Computed values

Crystal & Space group & System & Method & Result \\
\hline
MnAl & Pm-3m & Zr substituting for Mn, 1 in 16 & PBEsol+DMFT & largest lasting moment of a d shell in the paramagnet 2.714 μB; largest instantaneous moment of a d shell 3.054 μB \\
Ca2LaGa6 & P6/mmm & (10-10) surface, 12.7 Å film & PET-MAD-S 1.6 (machine-learned potential) & surface energy 1.24 J/m² \\
V2MoPd & - & (110)-oriented film, about 11 Å thick, with Zn for the outermost Pd & DFT-PBEsol & density of states within about 0.2 eV of the Fermi level 1.323 states/eV per atom \\
La2CoCuC & P4/mmm & - & DFT-PBEsol & density of states within about 0.4 eV of the Fermi level 0.619 states/eV per atom \\